DFT results

crystal & symmetry & system & method & remark & defect formation energy [eV] \\
\hline
Al2PAs & P3m1 & neutral As interstitial (As(i)), 64-atom cell, from the pure elements & DFT-LDA & doubtful: it includes the strain energy of another functional's geometry & 2.9 \\